DFT results

crystal	space group	case	method	remark	result	lab value
NbAuAl	I4mm, tetragonal	neutral vacant Nb site, 27-site supercell	DFT-HSE06	-	average DOS within approximately ±0.4 eV of the Fermi level 0.340 states/eV per atom	-
MgHgZn4Te6	P3m1, trigonal	Al replacing Zn (site 2 of 4), Al doping level: 25%	DFT-r2SCAN	-	cell length a 4.502 Å; unit-cell parameter c 21.32 Å; average distance from the impurity site to the 4 nearest atoms 2.678 Å; volumetric strain based on volume per atom 2.083 %	-
SrMgPt2Sn	I-4m2, tetragonal	-	DFT-PBEsol	-	ΔHf -0.79 eV/atom	-
Li6PO5Br	F-43m	neutral Li interstitial, 52-atom cell	DFT-r2SCAN	doubtful	net spin magnetic moment per cell 0.357 μ_B; highest spin magnetic moment among all atomic sites 0.005 μ_B	-
ZrRhPdNi	Pmmm, orthorhombic	Zn replacing Rh, site fraction 1/8	N12	-	average DOS within approximately ±0.4 eV of the Fermi level 0.676 states/eV per atom; highest spin magnetic moment among all atomic sites 0.000 μ_B	-
chalcopyrite CuGaS2	I-42d, tetragonal	Zr replacing Cu, site fraction 1/8	SCAN	doubtful: the moment doesn't fit the electron count, so bands are partly filled on this k-mesh	net spin magnetic moment per cell 1.667 μ_B; highest spin magnetic moment among all atomic sites 0.881 μ_B	-
In2PSb	Cm	(010) surface, 10.9 Å film	DFT (LDA)	-	VBM depth below vacuum 4.93 eV	-
HfNiAl5	P4/mmm, tetragonal	neutral vacant Ni site, supercell size: 28 atoms, reference: pure elements	DFT-HSE06	doubtful: it includes the strain energy of another functional's geometry	formation energy E_f 2.33 eV	-
MgIr2In	Fm-3m, cubic	(1 1 0) surface, 4.5 Å thick layer	DFT-r2SCAN	-	calculated E_gap 0.00 eV	-
orthorhombic perovskite YScO3	-	Te replacing Sc, site fraction 1/8	B3LYP	doubtful: this method may have relaxed the cell to another structure than the given one	calculated largest Eg near the Fermi energy 1.779 eV; calculated HOMO-LUMO energy gap ΔEHL 1.779 eV; highest spin magnetic moment among all atomic sites 0.259 μ_B	YScO3 (phase not stated): band gap = 5.8 eV (film, co-sputtered on Ge)
Sn2TeSe6	-	neutral Se-on-Sn antisite in a sheet, 27-site supercell	DFT-HSE06	-	calculated largest Eg near the Fermi energy 1.165 eV; calculated HOMO-LUMO energy gap ΔEHL 1.165 eV	-
CaLaPdCu	Pm, monoclinic	-	r2SCAN+SOC	-	average DOS within approximately ±0.4 eV of the Fermi level 0.645 states/eV per atom	-